Within r²SCAN, neutral antisite P on the B sublattice in GaBP2 in R3m (28-atom cell, from the pure elements) is found to have a formation energy of 1.6 eV.